{"formula": "wurtzite InN", "sg": "P63mc", "case": "interstitial Mo, with chemical potentials relative to the elements of -1.07 eV for Mo", "xc": "r2SCAN with HSE06 band edges", "remark": "an unsure finite-size correction; a lower state may be missing; not checked against measurements", "E_f(q = +5, EF = E_VBM) [eV]": 0.63, "midgap formation energy [eV]": 2.33}
{"formula": "Ta3N5", "sg": "Cmcm", "case": "interstitial chromium, with chemical potentials relative to the elements of -0.73 eV for Cr", "xc": "r2SCAN with HSE06 band edges", "remark": "a lower state may be missing; an unsure finite-size correction; not checked against measurements", "E_f(q = +6, EF = E_VBM) [eV]": -4.75, "E_f(q = +5, EF = E_VBM) [eV]": -4.17}
{"formula": "tetragonal PbTiO3", "sg": "P4mm", "case": "interstitial Mg, in the growth that favours it most, with chemical potentials relative to the elements of -3.49 eV for Mg", "xc": "r2SCAN with HSE06 band edges", "remark": "a lower state may be missing; not checked against measurements", "E_f(q = +2, EF = E_VBM) [eV]": -0.89, "E_f(q = +1, EF = E_VBM) [eV]": 1.94, "midgap formation energy [eV]": 2.16}
{"formula": "rhombohedral AlF3", "case": "interstitial magnesium, in the growth that favours it most, with chemical potentials relative to the elements of -1.19 eV for Mg", "xc": "r2SCAN with HSE06 band edges", "remark": "a lower state may be missing; an unsure finite-size correction; not checked against measurements", "E_f(q = +2, EF = E_VBM) [eV]": -11.08, "midgap formation energy [eV]": -0.57}
{"formula": "GeAsSe", "sg": "Pnna", "case": "interstitial Ru, in the growth that favours it most, with chemical potentials relative to the elements of -1.15 eV for Ru", "xc": "r2SCAN+rVV10 with HSE06 band edges", "remark": "a lower state may be missing; not checked against measurements", "E_f(q = +3, EF = E_VBM) [eV]": 1.68, "E_f(q = +2, EF = E_VBM) [eV]": 1.54, "E_f(q = +1, EF = E_VBM) [eV]": 2.13, "E_f(q = 0, EF = E_VBM) [eV]": 3.05, "E_f(q = -1, EF = E_VBM) [eV]": 4.54, "E_f(q = -3, EF = E_VBM) [eV]": 8.81}
{"formula": "MgO", "case": "zinc atom occupying a magnesium lattice site, in the growth that favours it most, with chemical potentials relative to the elements of 0 eV for Zn and -2.66 eV for Mg", "xc": "r2SCAN with HSE06 band edges", "remark": "not checked against measurements", "E_f(q = 0, EF = E_VBM) [eV]": 0.18, "midgap formation energy [eV]": 0.18}
{"formula": "α-Si3N4", "sg": "P31c", "case": "K on Si's site, on the 6c site with 4 N neighbours at a mean 1.74 Å, in the growth that favours it most, with chemical potentials relative to the elements of -0.49 eV for K and -1.6 eV for Si", "xc": "r2SCAN with HSE06 band edges", "remark": "not converged with the cell's size; not checked against measurements", "E_f(q = 0, EF = E_VBM) [eV]": 7.40, "E_f(q = -1, EF = E_VBM) [eV]": 8.79, "E_f(q = -2, EF = E_VBM) [eV]": 11.93, "midgap formation energy [eV]": 5.72}
{"formula": "ZrHfO4", "sg": "Cmmm", "case": "magnesium atom occupying a zirconium lattice site, in the growth that favours it most, with chemical potentials relative to the elements of -4.85 eV for Mg and -9.04 eV for Zr", "xc": "r2SCAN with HSE06 band edges + a polaron self-interaction correction", "remark": "the host itself is unstable; the chemical potentials are unsure; not checked against measurements", "E_f(q = -1, EF = E_VBM) [eV]": 4.15}
{"formula": "baddeleyite (ZrO2)", "case": "interstitial phosphorus, with the pure elements as reservoirs", "xc": "HSE06", "remark": "a lower state may be missing; an unsure finite-size correction; not checked against measurements", "E_f(q = +5, EF = E_VBM) [eV]": -10.89}
{"formula": "3C-SiC", "sg": "F-43m", "case": "Be on C's site, in the growth that favours it most, with chemical potentials relative to the elements of -0.13 eV for Be and -0.59 eV for C", "xc": "r2SCAN with HSE06 band edges", "remark": "not checked against measurements", "E_f(q = +2, EF = E_VBM) [eV]": 3.00, "E_f(q = +1, EF = E_VBM) [eV]": 4.05, "E_f(q = 0, EF = E_VBM) [eV]": 5.39, "E_f(q = -1, EF = E_VBM) [eV]": 7.24, "E_f(q = -2, EF = E_VBM) [eV]": 9.79, "midgap formation energy [eV]": 5.17}
{"formula": "rhombohedral YOF", "sg": "R-3m", "case": "interstitial tantalum, in the growth that favours it most, with chemical potentials relative to the elements of 0 eV for Ta", "xc": "r2SCAN with HSE06 band edges", "remark": "a lower state may be missing; not checked against measurements", "E_f(q = +2, EF = E_VBM) [eV]": -2.23, "E_f(q = +1, EF = E_VBM) [eV]": 1.66}
{"formula": "yttrium aluminum garnet (Al5Y3O12)", "case": "molybdenum atom occupying an yttrium lattice site, in the growth that favours it most, with chemical potentials relative to the elements of -0.06 eV for Mo and -5.37 eV for Y", "xc": "r2SCAN with HSE06 band edges", "remark": "not checked against measurements", "E_f(q = +2, EF = E_VBM) [eV]": -4.28, "E_f(q = +1, EF = E_VBM) [eV]": -2.08, "E_f(q = 0, EF = E_VBM) [eV]": 1.96, "E_f(q = -1, EF = E_VBM) [eV]": 7.57, "midgap formation energy [eV]": 1.05}